At the r2SCAN level, Rb2TiO3 (Cmcm) shows a density of 4.23 g/cc, an energy relative to the most stable decomposition products of -38 meV/atom and an E_coh of 5.07 eV/atom.

At the r2SCAN+rVV10 level, hexagonal RhB shows a density of 9.41 g/cc, an energy relative to the most stable decomposition products of -68 meV/atom, an E_coh of 6.50 eV/atom and a density of states at the Fermi level of 0.13 per eV per atom.

At the r2SCAN+rVV10 level, hexagonal InGaO3 (P63/mmc) shows a computed Kane energy parameter of the lowest vertical band-to-band transition of 3.14 eV.

According to r2SCAN+rVV10, SnH2·NH3·H2O (P21) has a formation energy from the elements of -0.4 eV/atom.

According to r2SCAN, CaAlGe (P-6m2) has an average volume per atom of 23 Å³ per atom.

At the r2SCAN+rVV10 level, PtSnS (R3) shows a net magnetic moment μ of 0.0 μ_B/atom.

According to PBE, Sc2AuGe (Fm-3m) has an average volume per atom of 19 Å³ per atom.

According to r2SCAN, GeSiS4 (I-4) has a computed Eg (direct) of 3.01 eV.